Calculated properties

crystal	symmetry	functional	lowest optical phonon at the zone centre (negative if imaginary) [cm⁻¹]
Ta2NbGa2	P4/mbm	HSE06	74.61